We ran DD-PBE0 on HSE06 geometries on a complex of a substitutional Sb atom and a substitutional Se atom (Sb_Si–Se_Si) in c-silicon (charge 0, spin 1/2, about C3v symmetry, nucleus: Si with 3 Si at 2.33 to 2.34 Å and 1 Se at 2.42 Å, with the most spin, mean of 3 alike) (remark: probably depends on the cell's size) and found that its spin-up minus spin-down electron count in the atom's Voronoi cell is 0.095 electrons.

When C on O's site next to Sr on Zr's site in monoclinic ZrO2 (space group P21/c) (charge -1, spin 1/2, on the O site with 3 Zr at a mean 2.09 Å, about C1 symmetry, nucleus: Zr with 6 O at 2.04 to 2.32 Å and 1 C at 2.27 Å, 2.27 Å from the atom with the most spin) is calculated with HSE, the spin-up minus spin-down electron count in the atom's Voronoi cell is 0.014 electrons, the site-projected net spin of s character (PAW sphere) is -0.001 electrons, the Nd↑ − Nd↓ in the atom's PAW sphere is 0.006 electrons and the atomic f spin population ρf (PAW sphere) is 0.001 electrons.

We ran HSE on a complex of an Ag dopant on a Zn site and a Na dopant on a Zn site (Ag_Zn–Na_Zn) in wurtzite zinc oxide (space group P6_3mc, #186) (charge 0, spin 1, about Cs symmetry, nucleus: Ag with 4 O at 2.06 to 2.13 Å, part of the defect and with the most spin) and found that its spin-up minus spin-down electron count in the atom's Voronoi cell is 0.601 electrons, its site-projected net spin of s character (PAW sphere) is -0.013 electrons, its p-projected spin magnetization within the atom's PAW sphere is 0.013 electrons, its Nd↑ − Nd↓ in the atom's PAW sphere is 0.572 electrons and its atomic f spin population ρf (PAW sphere) is 0.002 electrons.

We ran r2SCAN on HSE06 geometries on an Os dopant on a Ti site (Os_Ti) in rutile titanium dioxide (space group P4_2/mnm, #136) (charge +1, spin 3/2, about D2h symmetry, nucleus: Os with 6 O at 1.94 to 1.96 Å, part of the defect and with the most spin) and found that its spin-up minus spin-down electron count in the atom's Voronoi cell is 1.892 electrons.